Computed values

gaseous CFBr3 (name: tribromofluoromethane) was studied in ωB97X-D3(BJ), where its C–F distance equals 1.341 Å, its distance from the carbon centre to a ligand bromine atom equals 1.921 Å, its ∠Br–C–Br equals 110 degrees and its Br–C–F interatomic angle equals 109 degrees.
Within ωB97X-D3(BJ), gaseous CFI3⁻ (doublet, anion of: fluorotriiodomethane) is found to have a C–F distance of 1.334 Å, a distance from the carbon centre to a ligand iodine atom of 2.309 Å, a F–C–I interatomic angle of 106 degrees and a ∠I–C–I of 112 degrees.
gaseous CF3I⁻ (doublet, anion of: trifluoroiodomethane) was studied in ωB97X-D3(BJ), where its distance from the carbon centre to a ligand fluorine atom equals 1.357 Å, its C–I distance equals 2.810 Å, its ∠F–C–F equals 106 degrees, its F-C-I bond angle (min.) equals 112 degrees and its maximum bond angle θ(F-C-I) equals 113 degrees.
gaseous CF2Br⁻ (singlet, anion of: bromodifluoromethyl radical) was studied in ωB97X-D3(BJ), where its distance from the carbon centre to a ligand fluorine atom equals 1.345 Å, its C–Br distance equals 2.563 Å, its Br–C–F interatomic angle equals 98 degrees and its ∠F–C–F equals 102 degrees.
Within ωB97X-D3(BJ), the transition state of the gas-phase reaction MoOF4 + Si(OCH3)(OSiH3)3 → MoO(OSi(OSiH3)3)F3 + CH3F (singlet path; second reactant: a molecular model of a methoxy group; surface modeled: silica) is found to have a r(C–F) for the bond being formed of 2.04 Å and a forming-bond C-F Mayer BO of 0.26.
gaseous CF2ClI⁻ (doublet, anion of: chlorodifluoroiodomethane) was studied in ωB97X-D3(BJ), where its distance from the carbon centre to a ligand fluorine atom equals 1.350 Å, its C–Cl distance equals 1.810 Å, its C–I distance equals 2.778 Å, its Cl–C–F interatomic angle equals 108 degrees, its Cl–C–I interatomic angle equals 117 degrees and its ∠F–C–F equals 106 degrees.
gaseous CFClI (name: chlorofluoroiodomethyl radical) was studied in ωB97X-D3(BJ), where its C–F distance equals 1.329 Å, its C–Cl distance equals 1.706 Å, its C–I distance equals 2.072 Å, its Cl–C–F interatomic angle equals 113 degrees, its Cl–C–I interatomic angle equals 118 degrees and its F–C–I interatomic angle equals 115 degrees.
Within ωB97X-D3(BJ), gaseous CFClBr2 (name: dibromochlorofluoromethane) is found to have a C–F distance of 1.342 Å, a C–Cl distance of 1.752 Å, a distance from the carbon centre to a ligand bromine atom of 1.924 Å, a ∠Br–C–Br of 110 degrees, a Br–C–Cl interatomic angle of 111 degrees and a Br–C–F interatomic angle of 108 degrees.
Within DFT (r2SCAN), the interstitial-substitutional C-F pair (F on the Cu site) in Cu (Fm-3m) (supercell size: 108 sites) is found to have a C–F interatomic distance (most energetically favourable geometry identified) of 3.44 Å.
Within ωB97X-D3(BJ), gaseous CFCl2I⁻ (doublet, anion of: dichlorofluoroiodomethane) is found to have a C–F distance of 1.351 Å, a distance from the carbon centre to a ligand chlorine atom of 1.777 Å, a C–I distance of 2.777 Å, a ∠Cl–C–Cl of 110 degrees, a Cl–C–F interatomic angle of 108 degrees and a Cl–C–I interatomic angle of 112 degrees.